First-principles data

HgZn2SSe2 in I-4m2, #119; LDA (remark: doubtful: the gap is so narrow that the bands may be inverted); effective mass of electrons: 0.03 m_0